PET-OMAD-S (machine-learned potential) predicts that rhombohedral In5Cl9 in R-3c (biaxially strained by +2.4% in the (0001) plane, cell otherwise fixed) has an E(ε) − E(0) of 3.089 meV per atom and an average in-plane stress (σxx + σyy)/2 (tensile > 0) of 0.715 GPa.